First-principles data

Crystal	Symmetry	System	Theory	Remark	Result
corundum (alumina)	-	complex of a carbon atom occupying an aluminum lattice site and a calcium atom occupying an aluminum lattice site, charge -3, spin 1/2, about C1 symmetry, nucleus: Al with 6 O at 1.81 to 2.04 Å, 2.78 Å from the atom with the most spin	DD-PBE0 on HSE06 geometries	-	²⁷Al quadrupolar coupling constant -3.33 MHz; Voronoi spin population of the atom 0.010 electrons
amorphous Ga-Zn oxide (Ga:Zn = 1:2)	-	O atom (bonded to 4 Zn; 2.97 Å from the defect) at an O vacancy with one H 2.8 Å away (charge -1; as H on metal; the missing O was bonded to 3 Ga; the metals nearest to the vacant site are Ga at 1.5 Å, Ga at 1.6 Å, Ga at 2.5 Å, Zn at 3.3 Å and Zn at 3.7 Å)	HSE06 on r²SCAN geometries	such values missed their lab check; a learned potential made the glass; metals trap two of the electrons, and in HSE06 such forms are almost never as stable as charge +1	C_Q(¹⁷O) -1.91 MHz
Sb diffusion along the Σ5 (210)[001] symmetric tilt grain boundary in fcc Ir	-	-	r²SCAN	this method missed its lab check	solute segregation energy from the preferred site in bulk iridium (negative for binding) -1.24 eV
amorphous InGaO_x (In/Ga = 1/1)	-	H atom (of a hydroxyl; nearest O at 0.980 and 1.66 Å; its O has In at 2.09 Å (which has 6 O), In at 2.23 Å (5 O)) at interstitial H (charge -1; as a hydroxyl; nearest metals Ga at 2.4 Å, In at 2.5 Å, In at 2.6 Å, Ga at 2.6 Å and Ga at 2.8 Å)	LAK on r²SCAN geometries	such values missed their lab check, which had only other elements; a learned potential made the glass; it may ionize in a larger cell; metals trap two of the electrons, and in HSE06 such forms are almost never as stable as charge +1; includes a lasting rearrangement of the glass	²H quadrupole coupling constant C_Q 0.232 MHz; asymmetry parameter η of the electric field gradient tensor 0.04
reaction Ru(C6H6)(chd)* → Ru(cyclo[CH2CHCHCHCHCH])(C6H6)* + H* on Al-terminated RuAl(100) precovered with 22.3 Ru per nm²	-	1.61 nm² cell, chd: 1,3-cyclohexadiene	r²SCAN+rVV10//rev-vdW-DF2	the same calculation in rev-vdW-DF2 missed its lab check on clean surfaces' barriers; the barrier may be far too high, as the path may not begin at the reactant's lowest pose; the saddle has no imaginary mode on a rigid slab; the program warned about an electronic state; the search may have missed a lower arrangement of the layer; DFT didn't follow the whole path; it binds differently on the clean surface	transition-state energy relative to that on the clean surface, both referenced to the gas phase -5.86 eV
slab model of the orthorhombic Pbcn Hf₀.₅Zr₀.₅O₂ (100) surface (free-standing, 6 cation layers)	-	indices based on a 4.9 × 5.7 × 5.2 Å unit cell, layered Hf/Zr ordering, 1 adsorbed HF per face, 30 Å² surface cell	r²SCAN+rVV10	not checked against measurements	bulk-referenced out-of-plane strain between cation planes 1 and 2 (labeled from the surface, two-face average) -1.4 %; bulk-referenced out-of-plane strain between cation planes 2 and 3 (labeled from the surface, two-face average) 0.7 %; bulk-referenced out-of-plane strain between cation planes 3 and 4 (labeled from the surface, two-face average) -0.3 %
reaction MoH2Cp2(g) + 2 SiH4(g) → MoSi2(s) + 10/3 CH3CCH(g) + 10/3 H2(g)	-	-	ωB97M-V with measured sublimation enthalpies and rev-vdW-DF2's formation energy of the solid	this method missed its lab check	298 K reaction enthalpy 1.65 eV
sinoite (disilicon dinitride oxide)	-	antimony atom occupying a silicon lattice site, net magnetization 0 μB (q = -1), 1 μB (q = -2)	HISS	one charge is never the lowest (negative U); the same atoms are lower as another defect; such values missed their lab check	photoluminescence linewidth at 0 K for recombination of a valence-band hole with the defect in charge state -2 0.57 eV
monoclinic zirconia	-	arsenic atom occupying an oxygen lattice site, threefold-coordinated O site, charge state +5, As relaxed off-site into an interstitial–vacancy-like configuration, free-carrier scattering neglected, defect concentration 1×10²⁰ cm⁻³	PBEsol (partly with r²SCAN force constants) + T-matrix and Boltzmann transport	the same calculation in r2SCAN missed its lab check on dopants that give free carriers; the host's anharmonic force constants fit less well than usual	average mass-only phonon-defect scattering rate at 1.5 THz 0.39 ns⁻¹; average mass-only phonon-defect scattering rate at 2 THz 2.4 ns⁻¹; average mass-only phonon-defect scattering rate at 3 THz 39 ns⁻¹; average mass-only phonon-defect scattering rate at 4 THz 33 ns⁻¹; average mass-only phonon-defect scattering rate at 6 THz 40 ns⁻¹; average mass-only phonon-defect scattering rate at 8 THz 27 ns⁻¹
cubic gallium phosphide	-	complex of a magnesium atom occupying a gallium lattice site and a missing phosphorus atom, charge -1, spin 1/2, about Cs symmetry, nucleus: P with 4 Ga at 2.36 to 2.41 Å, 2.41 Å from the atom with the most spin	PBEsol on HSE06 geometries	-	Voronoi spin population of the atom 0.031 electrons
alpha-quartz germanium dioxide	-	complex of a hafnium atom occupying a germanium lattice site and a missing oxygen atom, charge +1, spin 1/2, about C1 symmetry, nucleus: Hf with 5 O at 1.88 to 2.40 Å, part of the defect, 4.49 Å from the atom with the most spin	PBEsol on HSE06 geometries	this charge is never the stable one; the isotropic part lacks core polarization	A_iso(¹⁷⁷Hf) 1.14 MHz; ¹⁷⁷Hf dipolar HFC A_dip (A∥ = A_iso + 2A_dip) 0.04 MHz
amorphous InZnO_x (In/Zn = 1/2)	-	In atom (bonded to 6 O at 2.12 to 2.22 Å), melt-quench model no. 7, without defects	LAK on r²SCAN geometries	such values missed their lab check, which had only other elements; a learned potential made the glass	indium-115 quadrupolar coupling C_Q -165 MHz
bulk diffusion of Hf in Cu	-	-	r²SCAN	this method missed its lab check	activation energy for migration of the Hf–vacancy pair on Cu sites 0.69 eV
amorphous In-Ga-Zn oxide (In:Ga:Zn = 2:1:1)	-	O atom (bonded to 2 In and 2 Zn; 2.68 Å from the defect) at an O vacancy (charge 0; the missing O was bonded to 2 In, 1 Ga and 1 Zn; nearest metals Ga at 2.2 Å, Zn at 2.2 Å, In at 2.3 Å, In at 2.6 Å and In at 3.0 Å)	r²SCAN	such values missed their lab check; a learned potential made the glass; includes a lasting rearrangement of the glass	C_Q(¹⁷O) 2.35 MHz; asymmetry parameter η of the electric field gradient tensor 0.28
4H-SiC	P63mc	C on Si's site next to F on C's site, on the hexagonal site of Si and the quasi-cubic site of C, net spin 0 μB at charge +1 and 1 μB at charge 0	DD-r²SCAN	may be a broken-symmetry spin state; the carrier changes its orbital on the way; one vibration describes it poorly; such barriers missed their lab check, and real ones can be far lower	activation barrier for capture of a hole at charge 0, Marcus model 0.59 eV
rutile tin dioxide	P4₂/mnm	sulfur atom occupying an oxygen lattice site, charge-neutral	r²SCAN	-	d(S–Sn) to the closest Sn atom 2.31 angstrom; spring constant for stretching between sulfur and the closest tin atom 13.8 eV/Å²; distance from S to each of its 2nd to 3rd closest Sn neighbors 2.34 angstrom; bond-stretching force constant between sulfur and each of its 2nd to 3rd closest tin atoms 12.1 eV/Å²; d(S–O) to the closest O atom 2.80 angstrom; spring constant for stretching between sulfur and the closest oxygen atom 4.1 eV/Å²